DFT results

Formula	Case	Theory	Remark	Log10 of the uptake rate on Cu(111) over that on SiOCH (150 °C)	Log10 of the uptake rate on Cu(111) over that on SiOCH (250 °C)
bare Cu(111) versus methylated amorphous SiO2 (a model of SiOCH), with 2.8 Si-CH3 and 1.4 OH per nm²	initial uptake of RuO4 after the inhibitor benzenethiol (100 Pa; a full layer wherever it stays), precursor at 10 Pa	transition-state theory on rev-vdW-DF2//r2SCAN+rVV10 (no better than guessing on published processes)	this method missed its lab check on sticking probabilities; first steps on ideal surfaces, not a film's selectivity; one patch of a glass that a learned potential made; the slab may have a lower form; this approach missed its lab check on selectivity; uptake on SiOCH may be too low	8.1	6.5